Computed values

With DFT-PBEsol, we obtain for CsSrBi [P4/nmm] (remark: doubtful) a hole effective mass (harmonic mean over directions) of 0.916 m_0.
Calculations on manganese carbodiimide [P6̄m2] with DFT-PBEsol (remark: doubtful: the gap is so narrow that the bands may be inverted) yield a hole effective mass (harmonic mean over directions) of 0.838 m_0.
Calculations on Ba2CaB6O12 [R-3] with DFT (r2SCAN) yield a hole effective mass (harmonic mean over directions) of 2.822 m_0 and a median of the optical transition energies of 12.19 eV.
Calculations on BiMgRbCl₆ [P312] with DFT-PBEsol (remark: doubtful) yield a hole effective mass (harmonic mean over directions) of 7.719 m_0.
Calculations on LiNbO3-type zinc metagermanate with PBEsol+D3 yield a hole effective mass (harmonic mean over directions) of 2.401 m_0.
With DFT (r2SCAN), we obtain for MgC2 [P42/mnm] (+0.75% biaxial strain in the (110) plane) a hole effective mass (harmonic mean over directions) of 1.419 m_0, an energy difference ΔE with respect to the unstrained lattice of 0.829 meV/atom and an average in-plane normal stress (+ tensile, − compressive) of 1.459 GPa.
Calculations on cubic strontium stannate (+3% biaxial strain in the (111) plane, other dimensions held) with HSE03 (remark: doubtful) yield a hole effective mass (harmonic mean over directions) of 1.163 m_0.
Calculations on hexachlorobenzene [P2₁/c] (+1% biaxial strain in the (100) plane, other dimensions held) with r²SCAN+D3(BJ) yield a hole effective mass (harmonic mean over directions) of 3.180 m_0, an energy difference ΔE with respect to the unstrained lattice of 0.219 meV/atom and an average in-plane normal stress (+ tensile, − compressive) of 0.200 GPa.